Calculated properties

Task: estimate the PBEsol result for a single In atom adsorbed at the B step edge (triangular microfacet) of Hf(0001) (remark: the same calculation in r2SCAN+rVV10 missed its lab check on barriers).
Answer: E_a for hopping on the upper terrace 0.202 eV, migration barrier along the step bottom, by hopping 0.291 eV, activation energy for hopping down over the step edge, starting at the upper edge 0.808 eV, Ehrlich–Schwöbel barrier via hopping (saddle-point energy at the step minus that on the terrace) 0.662 eV, E_a for step descent by exchange (initial state at the upper step edge) 0.318 eV and Ehrlich–Schwöbel barrier via atomic exchange (saddle-point energy at the step minus that on the terrace) 0.172 eV